| compound | symmetry | method | heat of formation [eV atom⁻¹] | measured |
|---|---|---|---|---|
| KO4Cl | P42/nmc, no. 137 | MACE-MPA-0 (machine-learned potential) | -0.82 | KO4Cl (Pnma): formation enthalpy -103.8 kcal/mol, or -0.7502 eV/atom (298 K) |
| Co4Cu | R-3m | PBEsol | 0.06 | - |
| Tl2HfCl4Br2 | C2/m | PBEsol | -1.47 | - |
| In3GaAl2As5P | Cm | LAK | -0.50 | - |